Computed values

| crystal | symmetry | case | theory | nearest-neighbor distance averaged over all atoms [Å] | height difference between the highest and lowest nuclei in the film [Å] | minimum interatomic distance [Å] |
|---|---|---|---|---|---|---|
| NiCu₅ | P3̄m1 | (101̄0)-oriented surface, 6.5 Å film | r2SCAN | 2.445 | 5.682 | 2.410 |